{"formula": "CHC(CH)OH* → CHCOH* + CH* on Ni(111)", "xc": "harmonic transition-state theory on rev-vdW-DF2", "remark": "this method missed its lab check on barriers; the barrier may be too low, as DFT didn't follow the whole path", "200 °C forward rate constant, log10(k/s⁻¹)": 5.2, "300 °C forward rate constant, log10(k/s⁻¹)": 6.5, "400 °C forward rate constant, log10(k/s⁻¹)": 7.5, "lg(k_rev/s⁻¹) at 300 °C, site-normalised, unit coverages": 4.6}
{"formula": "solid Ru(C4H6)(CO)3 (C4H6 has SMILES C=CC=C)", "case": "molecular crystal, space group Pnma, 4 formula units per primitive cell, hypothetical packing copied from the Fe analogue", "xc": "rev-vdW-DF2", "remark": "this method missed its lab check on differences between like compounds; probably too high, as the crystal has no thermal expansion or disorder", "entropy of sublimation at 298 K and 1 bar [J/(mol K)]": 188}
{"formula": "amorphous Si3N4 with 4.3 NH2 and 4.3 NH per nm²", "case": "reaction [C2H2N3]* + HfCp(NMe2)3 → NMe2* + [C2H2N3]Hf(C5H5)(NMe2)2 (HfCp(NMe2)3 = (cyclopentadienyl)tris(dimethylamido)hafnium) at a full inhibitor layer of 1,2,4-triazole (bound by triazole + NH2* → C2H2N3* + NH3; 3.4 per nm²), 1.16 nm² cell", "xc": "ωB97M-V//r2SCAN+rVV10", "remark": "not checked against measurements; its edge-sharing tetrahedra may be unusually reactive; one patch of a glass that a learned potential made; the slab has a lower form", "reaction energy before product desorption, relative to the separated reactants [eV]": -2.03}
{"formula": "reaction Ni(dmap)2* → Ni(CH3N(CH3)CH2C(CH3)O)(dmap)* + H* on Al/Ni-terminated NiAl(110)", "case": "dmap: 1-dimethylamino-2-propoxide", "xc": "harmonic transition-state theory on rev-vdW-DF2", "remark": "this method missed its lab check on barriers", "200 °C forward rate constant, log10(k/s⁻¹)": 0.3, "300 °C forward rate constant, log10(k/s⁻¹)": 2.5, "400 °C forward rate constant, log10(k/s⁻¹)": 4.0, "lg(k_rev/s⁻¹) at 300 °C, site-normalised, unit coverages": -3.0, "log10 of the reaction probability per incident gas molecule at 300 °C": 0.0}